Computed values

## Ti$_{11}$Cu$_{4}$S$_{24}$ (space group R$\bar{3}$)
r²SCAN results
computed band gap: 0.0 eV

## ScSiSe (space group P4/nmm)
r²SCAN results
volume per atom: 19 Å^3/atom